Simulation summary

At the ωB97X-D3(BJ) level, gaseous RuH2(PF3)3⁻ (doublet, anion of: dihydridotris(trifluorophosphine)ruthenium) shows a Hirshfeld spin population on each trifluorophosphine ligand of 0.10.